Calculated properties

- amorphous InGaZnO4, O atom (bonded to 3 In and 1 Zn; 2.61 Å from the defect) at an O vacancy holding two H (charge +2; as one H on metal and a hydroxyl; the missing O was bonded to 3 In and 1 Zn; nearest metals Zn at 1.7 Å, In at 2.2 Å, In at 2.3 Å, In at 2.5 Å and Zn at 3.0 Å): HSE06 on r2SCAN geometries (remark: such values missed their lab check; a learned potential made the glass) ¹⁷O NMR quadrupolar coupling parameter C_Q 1.52 MHz
- amorphous In-Ga oxide (In:Ga = 1:1), O atom (bonded to 1 In and 2 Ga at 1.79 to 2.06 Å), defect-free, quenched sample 2: LAK on r2SCAN geometries (remark: such values missed their lab check; a learned potential made the glass) ¹⁷O NMR quadrupolar coupling parameter C_Q 4.55 MHz
- amorphous In-Ga-Zn oxide (In:Ga:Zn = 4:1:1), O atom (bonded to 2 In, 1 Ga and 1 Zn at 1.89 to 2.40 Å), defect-free, quenched sample 3: LAK on r2SCAN geometries (remark: such values missed their lab check; a learned potential made the glass) ¹⁷O NMR quadrupolar coupling parameter C_Q 1.88 MHz
- amorphous In-Ga-O with In:Ga = 3:1, O atom (bonded to 3 In and 1 Ga; 3.26 Å from the defect) at interstitial H (charge +1; as a hydroxyl; nearest metals In at 2.6 Å, In at 2.6 Å, Ga at 2.8 Å, In at 2.8 Å and In at 3.2 Å): LAK on r2SCAN geometries (remark: such values missed their lab check; a learned potential made the glass; includes a lasting rearrangement of the glass) ¹⁷O NMR quadrupolar coupling parameter C_Q -1.83 MHz
- amorphous In-Ga-Zn oxide (In:Ga:Zn = 3:1:1), O atom (bonded to 3 In and 1 Zn; 2.85 Å from the defect) at an O vacancy (charge 0; the missing O was bonded to 3 In and 1 Ga; nearest metals Ga at 1.6 Å, In at 1.8 Å, In at 2.4 Å, In at 2.7 Å and In at 3.4 Å): r²SCAN (remark: such values missed their lab check; a learned potential made the glass) ¹⁷O NMR quadrupolar coupling parameter C_Q 2.09 MHz, EFG asymmetry parameter η 0.42
- amorphous phase of In-Ga-Zn-O with 4:2:3 cation stoichiometry, O atom (bonded to 1 In, 1 Ga and 1 Zn; 3.54 Å from the defect) at an O vacancy holding one H (charge +1; as H on metal; the missing O was bonded to 1 In, 1 Ga and 1 Zn; nearest metals Ga at 2.0 Å, Zn at 2.0 Å, In at 2.2 Å, In at 3.2 Å and In at 3.3 Å): LAK on r2SCAN geometries (remark: such values missed their lab check; a learned potential made the glass; includes a lasting rearrangement of the glass) ¹⁷O NMR quadrupolar coupling parameter C_Q 4.87 MHz
- amorphous phase of In-Ga-Zn-O with 2:1:1 cation stoichiometry, O atom (neighbours Ga at 1.92 Å (which has 5 O), In at 2.05 Å (5 O), In at 2.16 Å (6 O); 2.69 Å from the defect) at interstitial H (charge -1; as H on metal; nearest metals Zn at 1.5 Å, Ga at 2.1 Å, In at 2.6 Å, In at 3.2 Å and Ga at 3.5 Å): r²SCAN (remark: such values missed their lab check; a learned potential made the glass; usually not the lowest form at this charge) ¹⁷O NMR quadrupolar coupling parameter C_Q 4.94 MHz, EFG asymmetry parameter η 0.20